compound; symmetry; case; functional; remark; result
Ni8PdAuSn2; P-1; at 2.5 GPa; r2SCAN; -; electronic DOS in a window of about ±0.4 eV centered on the Fermi energy 1.237 states/eV per atom
InAl3Ru2Ag; Amm2; (001) biaxial strain, ε = +3.6%; HSE06; -; electronic DOS in a window of about ±0.4 eV centered on the Fermi energy 0.226 states/eV per atom
PbGa2Ir4Sr4Ge; I4mm; -; SCAN; -; electronic DOS in a window of about ±0.4 eV centered on the Fermi energy 0.460 states/eV per atom
CrV2CN2; Fmmm; -1% biaxial strain in the (001) plane; r2SCAN; doubtful; "electronic DOS in a window of about ±0.4 eV centered on the Fermi energy 0.528 states/eV per atom; maximum local spin moment 1.908 μ_B; strain energy per atom 3.122 meV per atom; mean in-plane normal stress in the tension-positive convention -5.874 GPa"
ordered VSe0.25Te1.75; P3m1; -; r2SCAN+rVV10; -; "electronic DOS in a window of about ±0.4 eV centered on the Fermi energy 0.298 states/eV per atom; spin polarization ratio near the Fermi energy 38.95 %; maximum local spin moment 1.290 μ_B"
W3VS4Te4; P3m1; -; PBEsol; -; "electronic DOS in a window of about ±0.4 eV centered on the Fermi energy 0.464 states/eV per atom; spin polarization ratio near the Fermi energy -1.30 %"
NiWS4; P2/c; -; HISS; -; electronic DOS in a window of about ±0.4 eV centered on the Fermi energy 0.366 states/eV per atom
MoS2; Pa-3; at 2 GPa; rev-vdW-DF2; -; "electronic DOS in a window of about ±0.4 eV centered on the Fermi energy 0.777 states/eV per atom; maximum local spin moment 1.134 μ_B; ΔH relative to the 1T polytype 303.1 meV per atom"
Au3Cr; P63/mmc; +−+− spin arrangement; optB86b-vdW; -; "electronic DOS in a window of about ±0.4 eV centered on the Fermi energy 0.561 states/eV per atom; maximum local spin moment 3.719 μ_B; energy relative to the ferromagnetically initialized state -1.401 meV per Cr atom"
Cr2Te2BrI; Pmm2; spins alternating (010) planes; MS0; -; "electronic DOS in a window of about ±0.4 eV centered on the Fermi energy 0.115 states/eV per atom; maximum local spin moment 3.012 μ_B"
Nb3TiS8; P-3m1; (0001) biaxial strain, ε = -1%; rev-vdW-DF2; -; "electronic DOS in a window of about ±0.4 eV centered on the Fermi energy 0.481 states/eV per atom; strain energy per atom 2.628 meV per atom; mean in-plane normal stress in the tension-positive convention -2.057 GPa"
MoP; P63/mmc; -; BEEF-vdW; -; electronic DOS in a window of about ±0.4 eV centered on the Fermi energy 0.448 states/eV per atom
CuMn5Pt6; C2/m; -; HSE06; not the ground state; "electronic DOS in a window of about ±0.4 eV centered on the Fermi energy 0.316 states/eV per atom; spin polarization ratio near the Fermi energy -18.89 %; maximum local spin moment 4.320 μ_B"
Nb2MoWPt2Al10; Fmm2; at 5 GPa; r2SCAN; -; electronic DOS in a window of about ±0.4 eV centered on the Fermi energy 0.404 states/eV per atom
RhCuCo4Ti2; P4/mmm; under 7.5 GPa pressure; r2SCAN; doubtful; "electronic DOS in a window of about ±0.4 eV centered on the Fermi energy 0.493 states/eV per atom; spin polarization ratio near the Fermi energy -75.28 %; maximum local spin moment 1.765 μ_B"
Cr3Mo3Si2; R-3; at 7.5 GPa; MS2; -; electronic DOS in a window of about ±0.4 eV centered on the Fermi energy 0.576 states/eV per atom
Rb2MoWCl12; R-3m; +4.5% biaxial strain in the (0001) plane, other dimensions held; PBEsol; doubtful: the average over energy may be far from the value at the Fermi level itself, and can even change the other way; electronic DOS in a window of about ±0.4 eV centered on the Fermi energy 0.565 states/eV per atom
AgAuLa2Mg4; Amm2; +3.6% (010) biaxial strain, out-of-plane dimension fixed; r2SCAN; -; "electronic DOS in a window of about ±0.4 eV centered on the Fermi energy 0.658 states/eV per atom; strain energy per atom 19.86 meV per atom; mean in-plane normal stress in the tension-positive convention 3.279 GPa"
TiNi; P-3; -; HISS; -; electronic DOS in a window of about ±0.4 eV centered on the Fermi energy 0.613 states/eV per atom
V2RhAuNi8; P-4m2; -; r2SCAN; -; electronic DOS in a window of about ±0.4 eV centered on the Fermi energy 1.003 states/eV per atom
Fe3Sn4; C2/m; at 4.5 GPa; r2SCAN; -; "electronic DOS in a window of about ±0.4 eV centered on the Fermi energy 0.464 states/eV per atom; maximum local spin moment 2.580 μ_B"
ordered Y3Ru2Zn0.5Cd0.5; P4/mmm; -; PBEsol; -; electronic DOS in a window of about ±0.4 eV centered on the Fermi energy 0.626 states/eV per atom
SnSi4C; P3m1; -1% biaxial strain in the (0001) plane; v2-sregTM; -; electronic DOS in a window of about ±0.4 eV centered on the Fermi energy 0.225 states/eV per atom
Al6CuNi2Pt3; Cmmm; (001) biaxial strain, ε = -0.75%; PBEsol; -; "electronic DOS in a window of about ±0.4 eV centered on the Fermi energy 0.357 states/eV per atom; strain energy per atom 0.420 meV per atom; mean in-plane normal stress in the tension-positive convention -0.446 GPa"